{"formula": "La2Ni2Sn2SiGe", "sg": "Amm2, #38", "case": "superlattice with 1/1 periodicity", "xc": "PET-OMat-S (machine-learned potential)", "Θ_D (elastic) [K]": 236.1}
{"formula": "FeCoNiPt", "sg": "Pmm2, #25", "case": "superlattice with 1/1 periodicity", "xc": "LDA (VWN)", "electronic density of states near the Fermi level (within about 0.4 eV) [states/eV per atom]": 0.983, "near-E_F spin polarization [%]": -32.21, "highest spin moment of any atom [μB]": 2.825}